## LaRu2GeAs [I4mm]
DFT (r2SCAN) results
bulk modulus: 127 GPa